With r²SCAN, we obtain for the Mo vacancy on Si-terminated C11b MoSi2(101) (most stable bulk-truncated termination) (remark: not checked against measurements; its lowest form is Si vacancy plus Si on Mo's site; a lower path may exist; may depend on the cell's size; may not be converged with the cell's size; uses lower magnetic states in which it wasn't relaxed; this ideal face wouldn't be stable in equilibrium) a magnitude of the imaginary frequency at the saddle point, across [010] of 3.2 THz.